cubic Laves phase Co2Ti, neutral vacant Co site (Va_Co), 24-atom supercell, Ti-rich conditions by PET-OMat-S (machine-learned potential) -> formation energy E_f 1.31 eV
Al2CaSrO6 (space group P4/mmm, no. 123), neutral vacant O site (Va_O) (site 1 of 2), 30-atom supercell, referenced to the pure elements by AM05 (remark: doubtful: it includes the strain energy of another functional's geometry) -> formation energy E_f 0.08 eV
defect chalcopyrite In2CdSe4 (space group I-4, no. 82), neutral Cd self-interstitial (Cd_i), 35-atom supercell, referenced to the pure elements by rVV10 (remark: doubtful: it includes the strain energy of another functional's geometry) -> formation energy E_f 1.15 eV
ZnMgSe2 (space group P3m1, no. 156), neutral vacant Se site (Va_Se) (next to 3 Mg and 1 Zn), 36-atom supercell, referenced to the pure elements by WC (remark: doubtful: it includes the strain energy of another functional's geometry) -> formation energy E_f 3.69 eV